Simulation summary

* BiSbS2Br2 (P-1, No. 2): r²SCAN+D3(BJ) (remark: doubtful) hole mass (harmonic mean over directions) 1.101 m_e
* AgCuCdGeSe2S2 (C2, No. 5): AM05+U hole mass (harmonic mean over directions) 0.190 m_e